Simulation summary

GW (G₀W₀@PBE) run on GaAl2As3 (space group No. 119), (001) biaxial strain, ε = -2% finished: theoretical minimum direct band gap = 2.087 eV
PET-OMat-S (machine-learned potential) run on CdZnO2 (space group No. 156), (0001) biaxial strain, ε = +2.25% finished: cell volume per atom = 15.0 A^3/atom
r2SCAN+rVV10 run on Cr2AsBr2I (space group No. 25) (remark: doubtful: it includes the strain energy of another functional's geometry) finished: ΔEf = -0.68 eV atom⁻¹
LAK run on CoRhPdSn (space group No. 216), external pressure of 15 GPa finished: D(E) averaged from about 0.2 eV below to about 0.2 eV above EF = 0.547 states/eV per atom, mean Fermi speed = 5.052 10⁵ m/s, spin polarization near the Fermi level = -21.56 %, maximum atom-resolved spin moment = 2.080 μB